First-principles data

Crystal  Functional  D(EF) [per eV per atom]
CsCl-type LuCd  r2SCAN  0.60